compound  case  method  remark  result
amorphous SiO2 surface with an OH density of 4.1 nm⁻²  reaction O-H* + O-Si(nPr)(OMe)2* → (O)2Si(nPr)(OMe)* + MeOH (later ligand exchange; following O-H* + Si(nPr)(OMe)3 → O-Si(nPr)(OMe)2* + MeOH; the grafted Si is bonded to one O of the surface), 1.45 nm² cell  ωB97M-V//r2SCAN+rVV10  r2SCAN+rVV10 missed its lab check on barriers; one patch of a glass that a learned potential made; the saddle covers only part of the step  reaction barrier 1.42 eV; backward barrier from the adsorbed products 1.06 eV
Si(111) with a full layer of H, one on each top Si atom  etch step (*Si)SiH3 + HCl(g) → *SiH + SiH3Cl(g) (HCl breaking the last Si-Si back bond), 1.15 nm² cell  r2SCAN+rVV10  this method missed its lab check on barriers  ΔE‡ relative to the adsorbed state 1.35 eV; apparent activation barrier relative to the separated reactants 1.21 eV; backward barrier from the adsorbed product state 1.99 eV; max_(i<j) (Ej − Ei) along the reaction path, including desorption 1.35 eV